Computed values

- fluorinated ($\bar{1}$11) face of monoclinic-phase HfO$_2$ carrying 18.3 fluorine atoms per square nanometer, surface O atom (bonded to 3 Hf; 3.3 Å below the adsorbate-free surface's top heavy atom; one of 3 alike) beside intact adsorbed ZrCp(NMe2)3, at a coverage of 0.76/nm²: PBEsol ΔSCF on r2SCAN+rVV10 geometries (remark: its lab check passed, but had no case like this; the surface is metastable, as it has a lower form; partly dissociated, with a bond stretched by over 18%; a bond of the surface opens) binding energy E$_b$ of the oxygen 1s level with respect to the vacuum level of the surface without adsorbates (calibrated to one measured line) 537.49 eV, ΔE$_B$(O 1s) relative to the substrate line -0.35 eV
- α-cristobalite SiO$_2$(101) surface carrying 4.9 Si-H per nm², O atom (in C5H9O2; bonded to C, and to Si of the surface; accepting an H bond from O) of reacted acetylacetone (enol) (turned into C5H9O2 (with H from the slab, on Si)), at a coverage of 0.61/nm²: r2SCAN ΔSCF on r2SCAN+rVV10 geometries (remark: its lab check passed, but had no case like this; other products may be lower) binding energy E$_b$ of the oxygen 1s level with respect to the vacuum level of the surface without adsorbates (calibrated to one measured line) 537.55 eV, ΔE$_B$(O 1s) relative to the substrate line -0.18 eV, O 1s BE shift from the substrate line (initial-state part only) 0.10 eV, ΔBE_final(O 1s) vs. substrate peak -0.28 eV